{"compound": "bulk LaCl3", "space_group": "P63/m", "system": "etch reaction LaCl3(s) + PEt3(g) → LaCl3(PEt3)(g)", "method": "ωB97M-V//r2SCAN+rVV10", "remark": "only r2SCAN+rVV10 has a lab check's verdict", "overall reaction energy per atom removed [eV]": 2.44}
{"compound": "SnF4 (bulk)", "space_group": "I4/mmm", "system": "etch reaction SnF4(s) + en(g) → SnF4(en)(g) (en = ethylenediamine)", "method": "rev-vdW-DF2//r2SCAN+rVV10", "remark": "only r2SCAN+rVV10 has a lab check's verdict", "overall reaction energy per atom removed [eV]": -0.71}
{"compound": "bulk CdF2", "space_group": "Fm-3m", "system": "etch reaction CdF2(s) + Hacac(g) → CdF(acac)(g) + HF(g)", "method": "r2SCAN+rVV10", "overall reaction energy per atom removed [eV]": 2.94}
{"compound": "five-coordinate site of ScF3(100)", "system": "reaction Sc* + 3 F* + 2 NMe3(g) → Sc vacancy + ScF3(NMe3)2(g) at a top Sc atom (originally bonded to 5 F), cell area 1.62 nm²", "method": "RPBE//r2SCAN+rVV10", "remark": "not checked against measurements; includes a rearrangement of the surface; the vacancy's form may be peculiar to r2SCAN+rVV10", "overall reaction energy per atom removed [eV]": 2.79}
{"compound": "F-covered monoclinic HfO2(-111), 18.3 F atoms/nm²", "system": "reaction Hf* + 4 F* + 4 Hacac(g) → Hf vacancy + Hf(acac)4(g) + 4 HF(g) at a top Hf atom (originally bonded to 6 F; already out on the surface, 6.3 Å from its lattice site), restructured surface, 1.31 nm² supercell", "method": "rev-vdW-DF2//r2SCAN+rVV10", "remark": "r2SCAN+rVV10 missed its lab check on which materials etch; the surface has many rebuilt forms, and lower ones may exist; the surface is metastable, as it has a lower form", "overall reaction energy per atom removed [eV]": 2.37}
{"compound": "(110)-oriented ZnF2 surface", "system": "reaction Zn* + 2 F* + 2 Hdmae(g) → Zn vacancy + Zn(dmae)2(g) + 2 HF(g) (dmae = 2-dimethylaminoethoxide) at a top Zn atom (originally bonded to 5 F), cell area 1.65 nm²", "method": "RPBE//r2SCAN+rVV10", "remark": "r2SCAN+rVV10 missed its lab check on which materials etch", "overall reaction energy per atom removed [eV]": 2.15}
{"compound": "α-AlF3(11-20) slab", "system": "reaction Al* + 3 F* + 3 Ga(NMe2)3(g) → Al vacancy + Al(NMe2)3(g) + 3 GaF(NMe2)2(g) at a top Al atom (originally bonded to 5 F), cell area 1.39 nm²", "method": "RPBE//r2SCAN+rVV10", "remark": "r2SCAN+rVV10 missed its lab check on which materials etch", "overall reaction energy per atom removed [eV]": 2.89}
{"compound": "adsorbate-free MgO(100)", "system": "reaction Mg* + 2 HCl(g) + 2 THF(g) → Mg vacancy holding 2 H + MgCl2(THF)2(g) at a top Mg atom (originally bonded to 5 O), cell area 1.41 nm²", "method": "RPBE//r2SCAN+rVV10", "remark": "not checked against measurements", "overall reaction energy per atom removed [eV]": -0.77}
{"compound": "(110)-oriented MgF2 surface", "system": "reaction Mg* + 2 F* + CH3CN(g) → Mg vacancy + MgF2(CH3CN)(g) at a top Mg atom (originally bonded to 5 F), cell area 1.58 nm²", "method": "r2SCAN+rVV10", "remark": "not checked against measurements", "overall reaction energy per atom removed [eV]": 5.11}
{"compound": "(10-14)-oriented MgCl2 surface", "system": "reaction Mg* + 2 Cl* + 2 SMe2(g) → Mg vacancy + MgCl2(SMe2)2(g) at a top Mg atom (originally bonded to 5 Cl), cell area 1.56 nm²", "method": "HSE06-D3(BJ)//r2SCAN+rVV10", "remark": "not checked against measurements", "overall reaction energy per atom removed [eV]": 1.50}
{"compound": "clean bixbyite Y2O3(111)", "system": "reaction Y* + 3 Htfac(g) → Y vacancy holding 3 H + Y(tfac)3(g) (tfac = trifluoroacetylacetonate) at a top Y atom (originally bonded to 5 O), cell area 1.94 nm²", "method": "rev-vdW-DF2//r2SCAN+rVV10", "remark": "r2SCAN+rVV10 missed its lab check on which materials etch", "overall reaction energy per atom removed [eV]": -1.63}
{"compound": "CoCl2(10-14) with a single CoCl2 unit added", "system": "reaction Co* + 2 Cl* + HNMe2(g) → CoCl(NMe2)(g) + HCl(g) at the added Co atom (originally bonded to 4 Cl), cell area 1.49 nm²", "method": "rev-vdW-DF2//r2SCAN+rVV10", "remark": "r2SCAN+rVV10 missed its lab check on which materials etch; its electronic state is in doubt", "overall reaction energy per atom removed [eV]": 1.98}
{"compound": "chlorinated monoclinic HfO2(-111) surface at a Cl coverage of 9.2 nm⁻²", "system": "reaction Hf* + 4 Cl* + 4 CH3SH(g) → Hf vacancy + Hf(SCH3)4(g) + 4 HCl(g) at a top Hf atom (originally bonded to 4 O and 3 Cl), cell area 1.31 nm²", "method": "HSE06-D3(BJ)//r2SCAN+rVV10", "remark": "r2SCAN+rVV10 missed its lab check on which materials etch; includes the strain of a crowded layer; may include a rearrangement of the surface", "overall reaction energy per atom removed [eV]": 4.62}
{"compound": "FeCl2 (bulk)", "space_group": "C2/m", "system": "etch reaction FeCl2(s) + 2 CO(g) → FeCl2(CO)2(g)", "method": "HSE06-D3(BJ)//r2SCAN+rVV10", "remark": "only r2SCAN+rVV10 has a lab check's verdict", "overall reaction energy per atom removed [eV]": 1.02}
{"compound": "five-coordinate site of CrF3(01-12)", "system": "reaction Cr* + 3 F* + Sn(acac)2(g) → Cr vacancy + CrF2(acac)(g) + SnF(acac)(g) at a top Cr atom (originally bonded to 5 F), cell area 1.27 nm²", "method": "RPBE//r2SCAN+rVV10", "remark": "r2SCAN+rVV10 missed its lab check on which materials etch; includes a rearrangement of the surface", "overall reaction energy per atom removed [eV]": 2.27}
{"compound": "fluorinated rutile SnO2(110), with 9.3 F per nm²", "system": "reaction Sn* + 4 F* + 3 iPrOH(g) → Sn vacancy + SnF(OiPr)3(g) + 3 HF(g) at a top Sn atom (originally bonded to 5 O and 1 F), 1.29 nm² cell", "method": "HSE06-D3(BJ)//r2SCAN+rVV10", "remark": "r2SCAN+rVV10 missed its lab check on which materials etch; sensitive to the slab's thickness", "overall reaction energy per atom removed [eV]": 6.30}